Computed values

formula & symmetry & system & theory & result & observed \\
\hline
CrSbBi & C2/m & - & r2SCAN+rVV10 & density 9.043 g/cc; average nearest-neighbor distance ⟨dNN⟩ 2.786 Å; unit cell dimension a 4.428 Å; b 4.428 Å; unit cell dimension c 14.51 Å; angle between the a and c axes of the conventional cell 98.76 degrees & - \\
In4BiAs2Sb & C222 & chemically ordered, C222 & r2SCAN meta-GGA & density 5.997 g/cc; average nearest-neighbor distance ⟨dNN⟩ 2.728 Å; unit cell dimension a 6.380 Å; b 19.10 Å; unit cell dimension c 12.81 Å & - \\
epsilon-FeSi & P213 & -1.5% uniaxial strain along [110] & HSE06 hybrid DFT & density 6.681 g/cc; average nearest-neighbor distance ⟨dNN⟩ 2.235 Å; shortest bond length from Fe to its first coordination sphere 2.225 Å; maximum first-shell Fe–neighbour separation r_max 2.695 Å; mean transverse normal strain 0.320 % & unstrained FeSi (P213): density 6.16 g/cm³ (X-ray) \\
NbS2 & P6_3mc & - & r2SCAN+D3(BJ) & density 4.455 g/cc; average nearest-neighbor distance ⟨dNN⟩ 2.471 Å; unit cell dimension a 3.365 Å; unit cell dimension c 11.94 Å; Nb-site bond length averaged over the 6 nearest neighbours 2.471 Å & NbS2 (phase not stated): density 4.4 g/cm³ \\